Simulation summary

When the (100) surface plane of SiTi8 (I4/mmm, no. 139) (4.3 Å thick film) is calculated with WC, the electron work function is 2.77 eV. We ran PBEsol on the (11-20) surface plane of AsAuN2V4 (P-6m2, no. 187) (4.5 Å thick film) and found that its electron work function is 4.38 eV. When a (0001) thin film of AuPt2Sn4 (thickness t ≈ 9 Å (ordered-cell indices), Al substitution at the outermost Sn sites) is calculated with WC, the electron work function is 4.56 eV. When the (100) surface plane of BaScSi (P4/nmm, no. 129) (4.8 Å thick film) is calculated with r2SCAN, the electron work function is 2.61 eV.